Relaxed structures from a DFT study of these cases:
- a Zn vacancy with added H near the interface of amorphous Al2O3 on ZnO(11-20)
- a Zn vacancy near the interface of amorphous Al2O3 on ZnO(11-20)

They can include metastable forms and reference structures, such as a clean host or a free molecule. Learned potentials proposed many of the starting structures, and made any amorphous part.

A periodic cell (Al50O139Zn63, charge +2), relaxed in HSE06:
252
Lattice="11.2082 0 0 0 10.4233 0 0 0 24.4161" pbc="T T T"
Zn 7.534 2.695 0.206
O 3.955 7.148 0.488
O 9.672 1.726 0.564
Zn 3.834 5.143 0.575
O 7.564 10.025 0.579
Zn 9.558 10.193 0.563
O 1.865 4.615 0.73
O 7.564 4.58 0.709
Zn 2.003 7.901 0.744
O 3.781 2.07 0.824
Zn 1.857 2.605 0.758
O 9.477 7.271 0.809
Zn 7.637 7.907 0.783
O 2.021 9.794 0.834
Zn 3.762 0.063 0.887
Zn 9.319 5.232 0.886
O 6.708 2.066 2.212
Zn 10.345 2.514 2.229
Zn 6.639 5.191 2.236
Zn 4.836 7.794 2.215
Zn 6.739 0.119 2.277
O 10.405 4.514 2.349
O 4.727 4.641 2.26
O 6.689 7.194 2.338
O 4.885 9.785 2.317
O 10.388 9.767 2.338
Zn 1.037 10.4 2.342
O 1.042 1.965 2.378
Zn 4.873 2.674 2.366
Zn 1.032 5.218 2.433
O 1.126 7.173 2.417
Zn 10.479 7.807 2.394
Zn 7.62 2.625 3.835
O 9.48 1.959 3.925
O 7.584 4.596 3.918
Zn 3.864 5.243 3.897
O 3.919 7.223 3.896
Zn 7.626 7.802 3.938
O 7.608 9.791 3.914
Zn 3.92 10.398 3.893
Zn 9.475 10.406 3.936
O 3.905 1.957 3.956
Zn 2.025 2.573 3.958
O 2.022 4.554 3.99
Zn 9.458 5.165 3.958
O 9.49 7.15 3.983
Zn 2.045 7.835 3.992
O 2.045 9.81 4.009
O 6.716 1.969 5.526
Zn 4.869 2.624 5.522
Zn 10.424 2.571 5.528
O 4.82 4.589 5.509
Zn 6.697 5.211 5.528
Zn 4.848 7.793 5.527
Zn 6.742 10.422 5.543
O 1.096 1.946 5.602
O 10.425 4.548 5.577
Zn 1.071 5.191 5.579
O 1.102 7.172 5.613
O 6.708 7.193 5.598
Zn 10.428 7.767 5.577
O 4.862 9.784 5.581
O 10.412 9.754 5.587
Zn 1.042 10.398 5.565
Zn 3.713 0.121 6.862
Zn 7.675 2.584 7.112
O 7.662 4.551 7.126
Zn 3.854 5.145 7.098
O 9.524 1.911 7.187
O 3.913 1.987 7.188
Zn 1.998 2.599 7.207
O 1.996 4.561 7.22
Zn 9.53 5.173 7.204
O 3.899 7.177 7.16
O 9.515 7.161 7.228
Zn 2.025 7.765 7.225
Zn 7.645 7.777 7.207
O 2.031 9.759 7.228
O 7.66 9.77 7.204
Zn 9.588 10.362 7.242
O 4.879 4.683 8.713
O 1.127 1.891 8.842
O 6.726 1.941 8.779
Zn 10.444 2.521 8.809
Zn 4.88 2.631 8.779
O 10.415 4.5 8.837
Zn 6.791 5.136 8.752
Zn 4.822 7.147 8.829
Zn 10.446 7.763 8.839
Zn 7.092 0.072 8.862
Zn 1.065 5.161 8.853
O 1.113 7.162 8.871
O 6.738 7.166 8.868
O 10.508 9.752 8.933
Zn 1.181 10.357 8.88
O 3.867 9.779 10.248
O 9.497 1.821 10.406
Zn 2.082 2.581 10.393
Zn 7.653 2.553 10.434
O 7.641 4.515 10.367
O 9.528 7.1 10.441
O 2.403 9.588 10.45
O 3.992 2.602 10.462
O 1.903 4.589 10.5
Zn 3.901 4.784 10.52
Zn 9.523 5.098 10.503
O 3.912 6.839 10.451
Zn 2.121 7.545 10.484
Zn 7.653 7.728 10.516
O 7.605 9.709 10.489
Zn 9.534 10.259 10.623
O 4.595 9.55 11.422
O 1.209 1.779 12.002
Zn 10.525 2.395 11.959
Zn 4.799 7.61 12.01
O 6.753 1.814 12.078
O 10.496 4.351 12.088
Zn 6.786 5.1 12.074
Zn 10.438 7.61 12.11
Zn 4.864 2.497 12.191
Zn 1.104 5.152 12.243
O 6.701 7.113 12.249
O 10.545 9.6 12.211
Zn 6.58 10.233 12.21
O 4.928 4.564 12.251
O 1.209 7.213 12.259
Zn 1.208 10.251 12.282
O 8.021 4.105 13.131
O 9.189 6.5 13.201
O 8.038 9.291 13.204
O 2.456 4.219 13.345
O 2.655 9.441 13.287
O 9.326 1.52 13.414
O 3.587 1.663 13.429
Al 7.768 2.433 13.445
Al 2.062 2.504 13.441
O 3.744 6.814 13.459
Al 7.845 7.579 13.586
Al 2.289 7.771 13.609
Al 9.651 4.82 13.661
Al 3.975 5.057 13.723
Al 9.593 9.944 13.923
Al 3.751 0.085 14.171
O 5.48 10.114 14.187
O 0.626 2.857 14.358
O 0.218 5.538 14.351
O 11.174 0.263 14.588
O 6.784 1.988 14.816
Al 10.422 1.954 14.838
O 9.95 8.332 14.817
O 4.883 4.155 14.921
O 9.542 3.673 15.066
O 1.376 8.115 15.124
Al 11.155 7.058 15.172
Al 6.782 0.241 15.296
O 7.505 7.355 15.325
Al 1.292 4.308 15.357
O 8.562 10.393 15.494
O 2.647 0.268 15.656
O 2.78 5.522 15.655
Al 1.035 9.843 15.713
O 2.444 2.997 16.039
Al 6.155 3.216 15.957
O 6.864 4.865 16.247
Al 3.77 4.116 16.344
O 4.966 7.715 16.307
Al 8.971 7.797 16.267
Al 6.31 6.536 16.429
O 10.164 1.804 16.588
O 10.289 6.66 16.637
Al 9.953 3.557 16.792
O 0.314 4.391 16.864
O 6.293 0.044 16.967
Al 3.185 1.545 16.955
O 4.688 2.642 16.968
Al 3.447 6.727 16.969
Al 9.463 0.184 17.077
O 11.146 9.752 17.186
O 7.291 2.741 17.328
O 4.54 5.367 17.489
Al 5.021 9.108 17.639
O 1.736 6.783 17.702
O 8.751 8.813 17.664
O 3.932 0.055 17.872
Al 7.425 4.571 17.907
Al 0.172 5.898 17.986
O 7.221 6.613 17.975
O 9.184 4.43 18.142
Al 7 1.239 18.175
O 3.871 7.881 18.393
O 2.133 1.553 18.469
O 8.658 0.735 18.585
Al 11.109 9.024 18.843
O 2.795 4.118 18.882
Al 7.616 8.108 18.856
Al 1.323 3.034 19.119
Al 4.511 4.49 19.059
O 10.696 7.301 19.11
Al 2.353 7.623 19.132
O 6.168 9.127 19.104
Al 2.832 0.104 19.227
O 6.268 4.173 19.218
O 10.86 2.38 19.334
O 1.635 9.214 19.293
O 0.394 4.734 19.393
Al 9.972 3.94 19.73
O 6.286 1.469 19.874
Al 9.681 1.256 20.063
O 10.385 9.946 20.163
O 8.651 2.767 20.295
Al 5.741 10.258 20.43
Al 6.979 3.12 20.488
O 2.189 6.618 20.474
O 8.164 7.731 20.475
Al 9.804 6.954 20.632
Al 2.336 4.787 20.68
O 3.939 10.281 20.651
O 4.198 4.717 20.791
O 1.76 3.03 20.882
O 9.479 5.226 20.878
O 11.044 7.629 21.746
O 6.888 4.353 21.785
O 6.653 9.64 21.811
O 10.152 1.163 21.945
Al 10.884 9.916 21.931
O 1.396 0.136 21.997
Al 5.305 5.059 22.098
O 5.474 6.819 22.124
Al 1.613 7.087 22.123
Al 7.111 7.769 22.087
Al 1.651 1.936 22.197
Al 3.152 10.09 22.322
O 1.846 5.27 22.363
Al 8.661 4.926 22.467
O 2.947 8.255 22.515
O 3.307 1.547 22.709
O 8.49 6.774 22.75
O 8.807 3.297 23.091
Al 10.13 2.248 23.348
Al 4.591 7.902 23.376
O 10.174 9.213 23.416
O 0.685 2.711 23.495
O 4.646 4.142 23.487
Al 10.231 7.355 23.523
O 6.131 1.548 23.624
O 10.317 5.316 23.566
O 4.529 9.787 23.554
Al 6.373 10.139 23.582
Al 4.562 2.369 23.651
Al 0.854 5.105 23.76
O 6.402 8.232 23.773
O 0.88 6.99 23.893

A periodic cell (Al50O139Zn63, charge +1, net moment 1 μB), relaxed in HSE06:
252
Lattice="11.2082 0 0 0 10.4233 0 0 0 24.4161" pbc="T T T"
Zn 7.526 2.699 0.227
O 3.941 7.159 0.495
O 9.646 1.734 0.565
Zn 3.822 5.153 0.59
O 7.541 10.037 0.589
Zn 9.534 10.2 0.565
O 1.851 4.627 0.732
O 7.544 4.592 0.713
O 3.767 2.082 0.826
Zn 1.842 2.618 0.759
O 9.46 7.284 0.813
Zn 1.99 7.917 0.752
Zn 7.619 7.92 0.801
O 1.994 9.812 0.813
Zn 3.737 0.075 0.893
Zn 9.298 5.247 0.896
O 6.689 2.081 2.207
Zn 10.323 2.528 2.233
Zn 6.623 5.201 2.248
Zn 4.815 7.805 2.237
Zn 6.707 0.132 2.29
O 4.708 4.656 2.274
O 6.668 7.205 2.346
O 4.853 9.797 2.32
O 10.359 9.777 2.332
Zn 1.008 10.412 2.331
O 1.018 1.977 2.368
Zn 4.853 2.688 2.379
O 10.385 4.528 2.351
Zn 1.012 5.233 2.441
O 1.107 7.188 2.411
Zn 10.459 7.819 2.408
O 9.449 1.971 3.912
Zn 7.59 2.633 3.851
O 7.56 4.606 3.925
Zn 3.843 5.252 3.924
O 3.894 7.234 3.908
O 7.564 9.803 3.921
Zn 3.88 10.413 3.902
Zn 9.432 10.417 3.929
O 3.882 1.974 3.955
Zn 1.998 2.585 3.956
O 2 4.565 3.985
Zn 9.436 5.175 3.97
O 9.463 7.159 3.98
Zn 7.599 7.813 3.959
Zn 2.02 7.851 3.999
O 2.002 9.825 3.985
O 6.679 1.979 5.523
Zn 4.832 2.643 5.542
Zn 10.392 2.578 5.529
O 4.79 4.61 5.536
Zn 6.673 5.212 5.549
Zn 6.685 0.006 5.562
O 1.065 1.955 5.579
O 10.405 4.556 5.575
Zn 1.055 5.196 5.592
O 1.076 7.177 5.598
O 6.68 7.195 5.603
Zn 4.82 7.801 5.552
Zn 10.399 7.774 5.59
O 4.808 9.79 5.572
O 10.348 9.761 5.566
Zn 0.981 10.404 5.553
Zn 3.649 0.114 6.868
Zn 7.627 2.574 7.138
O 7.624 4.546 7.143
O 9.478 1.92 7.159
O 3.895 1.972 7.185
Zn 1.985 2.608 7.187
O 2.009 4.568 7.199
Zn 3.864 5.194 7.166
Zn 9.495 5.166 7.213
O 9.476 7.149 7.216
O 3.904 7.218 7.21
Zn 2 7.767 7.228
Zn 7.615 7.777 7.226
O 1.966 9.753 7.166
O 7.546 9.765 7.224
Zn 9.463 10.366 7.215
O 4.863 4.613 8.739
O 1.094 1.909 8.784
O 6.72 1.906 8.796
Zn 10.425 2.512 8.779
Zn 4.874 2.589 8.792
O 10.403 4.488 8.821
Zn 6.74 5.148 8.775
O 1.091 7.096 8.821
Zn 10.455 7.762 8.818
O 10.379 9.733 8.824
Zn 1.074 10.346 8.845
Zn 1.065 5.131 8.853
O 6.731 7.152 8.898
Zn 4.808 7.416 8.9
Zn 6.926 10.41 8.937
O 5.104 9.467 9.799
O 9.527 1.828 10.405
Zn 2.079 2.499 10.358
Zn 7.681 2.531 10.407
O 7.654 4.498 10.359
O 9.575 7.07 10.442
Zn 2.086 7.72 10.422
O 1.862 9.593 10.37
O 3.989 2.505 10.471
O 1.911 4.517 10.481
Zn 3.873 4.793 10.489
Zn 9.543 5.078 10.499
O 3.855 6.862 10.46
Zn 7.725 7.722 10.505
O 7.757 9.691 10.501
Zn 9.636 10.254 10.59
O 5.112 9.418 11.101
O 1.209 1.785 12.002
Zn 10.543 2.388 11.959
Zn 4.835 7.438 12.014
O 6.782 1.828 12.088
O 10.516 4.351 12.096
Zn 6.807 5.07 12.056
Zn 10.486 7.628 12.098
Zn 1.27 10.2 12.059
Zn 4.872 2.484 12.18
O 4.928 4.572 12.229
Zn 1.138 5.152 12.2
Zn 6.778 10.261 12.185
O 6.744 7.088 12.256
O 1.23 7.176 12.277
O 10.523 9.603 12.26
O 8.039 4.126 13.155
O 9.236 6.515 13.222
O 2.786 9.426 13.181
O 8.041 9.283 13.279
O 9.337 1.53 13.431
O 3.599 1.671 13.441
Al 2.058 2.492 13.415
O 2.459 4.212 13.353
Al 7.791 2.452 13.46
O 3.772 6.794 13.494
Al 7.873 7.562 13.6
Al 2.328 7.79 13.566
Al 9.688 4.83 13.668
Al 3.981 5.032 13.722
Al 9.63 9.946 13.923
Al 3.764 0.086 14.174
O 5.482 10.124 14.225
O 0.649 2.848 14.38
O 0.231 5.523 14.378
O 11.167 0.279 14.633
O 6.812 1.99 14.831
O 9.992 8.348 14.839
Al 10.436 1.958 14.851
O 4.893 4.141 14.925
O 9.558 3.68 15.076
O 1.413 8.137 15.09
Al 11.192 7.063 15.157
Al 6.798 0.234 15.3
O 7.548 7.345 15.348
Al 1.304 4.3 15.363
O 8.576 10.389 15.523
O 2.651 0.258 15.65
O 2.792 5.513 15.672
Al 1.037 9.843 15.711
Al 6.165 3.209 15.964
O 2.45 2.996 16.077
O 6.865 4.862 16.261
O 4.993 7.706 16.321
Al 9.018 7.82 16.271
Al 3.782 4.109 16.352
Al 6.344 6.541 16.437
O 10.17 1.82 16.609
O 10.331 6.675 16.64
Al 9.961 3.57 16.798
O 0.329 4.386 16.887
O 6.307 0.04 16.98
Al 3.19 1.54 16.953
O 4.701 2.632 16.975
Al 3.463 6.719 16.971
Al 9.483 0.199 17.084
O 11.158 9.754 17.2
O 7.296 2.745 17.348
O 4.539 5.356 17.508
Al 5.034 9.109 17.637
O 1.75 6.784 17.707
O 8.77 8.8 17.69
O 3.937 0.051 17.874
Al 7.424 4.571 17.922
Al 0.187 5.899 17.987
O 7.216 6.599 18.006
Al 7.009 1.236 18.18
O 9.188 4.438 18.152
O 3.88 7.884 18.395
O 2.138 1.548 18.477
O 8.665 0.734 18.596
Al 11.11 9.021 18.849
O 2.792 4.116 18.9
Al 7.62 8.101 18.864
Al 1.326 3.031 19.12
Al 4.508 4.488 19.073
O 10.706 7.298 19.121
Al 2.363 7.625 19.133
O 6.172 9.122 19.114
Al 2.836 0.1 19.227
O 6.264 4.168 19.234
O 10.862 2.384 19.347
O 1.638 9.212 19.303
O 0.401 4.74 19.411
Al 9.975 3.945 19.738
O 6.292 1.465 19.884
Al 9.682 1.258 20.068
O 10.389 9.948 20.169
O 8.653 2.772 20.302
Al 5.742 10.256 20.434
Al 6.979 3.118 20.498
O 2.191 6.625 20.479
O 8.166 7.735 20.488
Al 9.806 6.956 20.635
Al 2.318 4.789 20.679
O 3.939 10.282 20.657
O 4.188 4.722 20.804
O 1.753 3.029 20.89
O 9.478 5.231 20.888
O 6.881 4.356 21.794
O 11.037 7.639 21.752
O 6.647 9.643 21.821
Al 10.877 9.915 21.936
O 1.389 0.135 22.004
O 10.141 1.162 21.951
Al 5.298 5.063 22.106
O 5.468 6.823 22.133
Al 1.606 7.095 22.124
Al 7.105 7.774 22.097
Al 1.642 1.936 22.202
Al 3.146 10.094 22.326
O 1.823 5.277 22.362
Al 8.653 4.933 22.475
O 2.942 8.259 22.518
O 3.3 1.55 22.712
O 8.478 6.777 22.761
O 8.8 3.304 23.097
Al 10.117 2.25 23.352
Al 4.583 7.907 23.386
O 10.155 9.219 23.418
O 0.672 2.702 23.499
O 4.635 4.151 23.497
Al 10.216 7.364 23.531
O 6.121 1.556 23.624
O 10.306 5.327 23.577
O 4.519 9.792 23.561
Al 6.359 10.146 23.59
Al 4.551 2.377 23.657
Al 0.842 5.128 23.769
O 6.392 8.237 23.781
O 0.87 7.005 23.895

A periodic cell (Al50O139Zn63, charge +1, net moment 3 μB), relaxed in HSE06:
252
Lattice="11.2082 0 0 0 10.4233 0 0 0 24.4161" pbc="T T T"
Zn 7.542 2.698 0.222
O 3.959 7.157 0.49
O 9.687 1.732 0.561
Zn 3.846 5.151 0.585
O 7.566 10.035 0.576
Zn 9.56 10.199 0.563
O 1.874 4.62 0.727
O 7.567 4.592 0.706
Zn 2.006 7.909 0.747
O 3.79 2.076 0.814
Zn 1.868 2.613 0.755
O 9.483 7.279 0.811
Zn 7.641 7.918 0.794
O 2.015 9.805 0.811
Zn 3.759 0.066 0.893
Zn 9.322 5.244 0.897
O 6.717 2.081 2.191
Zn 10.35 2.527 2.233
Zn 6.643 5.203 2.241
Zn 4.834 7.81 2.237
Zn 6.729 0.13 2.278
O 4.73 4.654 2.272
O 6.688 7.206 2.339
O 4.873 9.802 2.327
O 10.386 9.777 2.331
Zn 1.036 10.409 2.332
O 1.045 1.976 2.365
Zn 4.877 2.684 2.368
O 10.408 4.528 2.353
Zn 1.038 5.23 2.435
O 1.127 7.185 2.412
Zn 10.481 7.82 2.404
Zn 7.613 2.635 3.839
O 3.904 1.982 3.938
O 9.475 1.974 3.913
O 7.582 4.609 3.92
Zn 3.87 5.244 3.931
O 3.915 7.226 3.904
O 7.604 9.804 3.9
Zn 3.904 10.42 3.933
Zn 9.473 10.419 3.936
Zn 2.024 2.588 3.956
O 2.019 4.57 3.989
Zn 9.457 5.18 3.969
O 9.487 7.165 3.982
Zn 2.045 7.847 3.999
Zn 7.619 7.815 3.951
O 2.029 9.819 3.981
Zn 6.704 0.001 5.529
O 6.705 1.979 5.505
Zn 4.843 2.622 5.543
Zn 10.421 2.585 5.525
Zn 6.685 5.215 5.539
O 1.088 1.969 5.584
O 4.808 4.602 5.551
O 10.423 4.565 5.58
Zn 1.076 5.203 5.594
O 1.099 7.186 5.613
O 6.695 7.197 5.592
Zn 4.83 7.81 5.55
Zn 10.428 7.794 5.581
O 4.829 9.796 5.575
O 10.413 9.779 5.574
Zn 1.066 10.417 5.565
Zn 3.839 0.044 7.112
Zn 7.644 2.585 7.118
O 7.632 4.563 7.148
O 9.509 1.939 7.168
O 3.905 1.99 7.168
Zn 2.03 2.612 7.182
O 2.017 4.583 7.215
Zn 3.886 5.197 7.181
Zn 9.503 5.174 7.208
O 3.903 7.193 7.2
O 9.505 7.16 7.212
Zn 2.025 7.791 7.229
Zn 7.636 7.784 7.208
O 2.014 9.781 7.205
O 7.626 9.77 7.167
Zn 9.499 10.387 7.202
O 4.941 9.678 8.601
Zn 1.037 0.027 8.743
O 6.734 1.943 8.762
O 1.108 1.967 8.818
Zn 4.86 2.597 8.794
Zn 10.428 2.552 8.789
O 10.427 4.527 8.836
O 4.83 4.617 8.805
Zn 6.71 5.168 8.761
Zn 10.448 7.752 8.819
Zn 6.797 10.418 8.81
Zn 1.091 5.143 8.856
O 1.12 7.143 8.872
O 6.717 7.159 8.86
Zn 4.828 7.661 8.855
O 10.418 9.741 8.859
O 9.523 1.832 10.401
O 3.982 2.146 10.406
Zn 2.134 2.548 10.403
Zn 7.67 2.549 10.372
O 7.634 4.521 10.351
O 9.525 7.088 10.422
O 1.654 9.595 10.427
O 7.625 9.68 10.409
O 2.01 4.583 10.489
Zn 3.925 5.071 10.496
Zn 9.509 5.094 10.492
O 3.968 7.15 10.517
Zn 2.093 7.633 10.488
Zn 7.65 7.697 10.497
Zn 9.513 10.267 10.554
O 1.214 1.804 12.038
O 6.791 1.846 12.042
Zn 10.536 2.398 11.963
Zn 4.845 2.413 12.081
O 10.49 4.358 12.084
Zn 6.773 5.076 12.054
Zn 10.42 7.593 12.09
Zn 6.784 10.265 12.083
O 4.888 4.53 12.155
Zn 1.117 5.097 12.214
O 1.168 7.138 12.226
Zn 4.861 7.772 12.201
O 10.395 9.575 12.234
O 6.73 7.077 12.266
Zn 1.035 10.275 12.286
O 4.995 9.707 12.528
O 8.008 4.124 13.158
O 9.208 6.51 13.234
O 2.53 9.397 13.169
O 7.959 9.307 13.329
O 9.313 1.531 13.416
O 3.622 1.642 13.413
Al 7.762 2.44 13.43
O 2.441 4.199 13.38
O 3.7 6.777 13.447
Al 2.086 2.462 13.522
Al 7.839 7.563 13.621
Al 2.23 7.728 13.564
Al 9.654 4.817 13.671
Al 3.985 5.022 13.659
Al 9.559 9.927 13.953
Al 3.788 10.401 13.953
O 0.6 2.851 14.361
O 0.21 5.524 14.364
O 11.147 0.244 14.57
O 5.346 9.991 14.674
O 6.778 1.949 14.794
Al 10.405 1.942 14.839
O 4.911 4.178 14.885
O 9.913 8.326 14.873
O 9.538 3.674 15.086
O 1.347 8.089 15.092
Al 11.123 7.045 15.168
Al 1.305 4.307 15.33
Al 6.828 0.237 15.38
O 7.503 7.305 15.356
O 8.597 0.007 15.539
O 2.611 0.248 15.553
O 2.774 5.505 15.698
Al 1.036 9.826 15.673
O 2.479 2.965 15.93
Al 6.165 3.186 15.939
Al 3.786 4.099 16.306
O 6.884 4.821 16.254
O 4.979 7.666 16.324
Al 8.956 7.742 16.316
Al 6.302 6.479 16.45
O 10.208 1.803 16.602
O 10.296 6.622 16.654
Al 3.196 1.489 16.838
Al 9.999 3.552 16.793
O 4.693 2.619 16.916
O 0.365 4.368 16.881
Al 3.462 6.703 16.977
O 6.368 0.029 17.059
Al 9.511 0.181 17.096
O 11.171 9.738 17.184
O 7.307 2.708 17.325
O 4.582 5.343 17.474
Al 5.044 9.083 17.616
O 1.753 6.793 17.712
O 8.768 8.795 17.691
O 3.929 0.014 17.795
Al 7.454 4.518 17.904
Al 0.206 5.889 17.988
O 7.255 6.585 17.978
O 9.213 4.402 18.149
Al 7.057 1.23 18.215
O 2.164 1.552 18.399
O 3.9 7.858 18.406
O 8.713 0.73 18.61
Al 11.134 9.015 18.842
O 2.816 4.117 18.854
Al 7.62 8.086 18.866
Al 4.532 4.477 19.047
Al 1.359 3.018 19.087
O 10.721 7.293 19.117
Al 2.378 7.63 19.136
O 6.163 9.083 19.126
Al 2.858 0.107 19.17
O 6.288 4.141 19.219
O 1.659 9.221 19.289
O 10.896 2.374 19.35
O 0.429 4.731 19.406
Al 10.003 3.933 19.739
O 6.322 1.452 19.898
Al 9.719 1.25 20.078
O 10.42 9.937 20.171
O 8.678 2.762 20.302
Al 5.753 10.239 20.429
Al 7.004 3.11 20.506
O 2.2 6.621 20.474
O 8.179 7.72 20.484
Al 9.822 6.95 20.632
O 3.948 10.29 20.622
Al 2.332 4.786 20.654
O 4.206 4.721 20.776
O 1.801 3.012 20.855
O 9.502 5.221 20.885
O 6.898 4.357 21.786
O 11.055 7.629 21.75
O 6.663 9.633 21.815
Al 10.905 9.908 21.938
O 1.409 0.137 22.005
O 10.166 1.156 21.952
Al 5.308 5.059 22.089
O 5.483 6.818 22.128
Al 1.625 7.083 22.121
Al 7.121 7.765 22.095
Al 1.67 1.939 22.185
O 1.839 5.26 22.345
Al 3.166 10.092 22.304
Al 8.675 4.928 22.475
O 2.96 8.256 22.504
O 3.325 1.549 22.695
O 8.498 6.771 22.758
O 8.814 3.294 23.09
Al 10.142 2.251 23.348
Al 4.599 7.905 23.38
O 10.185 9.211 23.42
O 0.698 2.724 23.477
O 4.649 4.148 23.482
Al 10.242 7.354 23.529
O 4.536 9.791 23.548
O 6.142 1.553 23.613
Al 4.572 2.373 23.645
O 10.324 5.315 23.573
Al 6.378 10.143 23.581
Al 0.863 5.098 23.754
O 6.409 8.232 23.778
O 0.895 6.986 23.888
